| Crystal | Symmetry | Functional | Mean Bader effective charge Q$_B$ of Fr [e] | Mean Bader effective charge Q$_B$ of Fe [e] | Mean Bader effective charge Q$_B$ of Se [e] |
|---|---|---|---|---|---|
| Fe$_2$FrSe$_3$ | #63 | r2SCAN+rVV10 | 0.82 | 0.86 | -0.85 |